Ti2Nb2CN3 (Amm2) was studied in HSE06 hybrid DFT, where its near-Fermi-level density of states (DOS, window half-width ≈ 0.2 eV) equals 0.443 states/eV per atom. Mo5Al (Cmmm) (on the lattice of Ta5Al) was studied in r2SCAN meta-GGA, where its near-Fermi-level density of states (DOS, window half-width ≈ 0.2 eV) equals 0.952 states/eV per atom. Within r2SCAN+rVV10, Ni₂CuAl₄ (I4/mmm, tetragonal) is found to have a near-Fermi-level density of states (DOS, window half-width ≈ 0.2 eV) of 0.321 states/eV per atom. ordered Zr₀.₅Ti₀.₅Fe₂ (F4̄3m, cubic) was studied in DFT-LDA (remark: doubtful), where its near-Fermi-level density of states (DOS, window half-width ≈ 0.2 eV) equals 1.144 states/eV per atom, its spin polarisation in the vicinity of the Fermi level equals -12.95 % and its maximum spin magnetic moment on a single atom equals 1.706 μ_B. MoCu₂ (Fd3̄m, cubic) was studied in r2SCAN-L, where its near-Fermi-level density of states (DOS, window half-width ≈ 0.2 eV) equals 0.876 states/eV per atom. L12 Cu₃Al was studied in DFT-LDA, where its near-Fermi-level density of states (DOS, window half-width ≈ 0.2 eV) equals 0.288 states/eV per atom, its Fermi-surface average of v_F equals 10.75 10⁵ m/s and its ΔE (vs. Fm3̄m phase) equals -15.19 meV/atom. ScPd₂Mg₂ (P3̄m1, trigonal) was studied in revTPSS, where its near-Fermi-level density of states (DOS, window half-width ≈ 0.2 eV) equals 0.556 states/eV per atom. Within BLYP, BaCuO2 (P4/mmm) is found to have a near-Fermi-level density of states (DOS, window half-width ≈ 0.2 eV) of 0.304 states/eV per atom and a Fermi-surface average of v_F of 4.504 10⁵ m/s.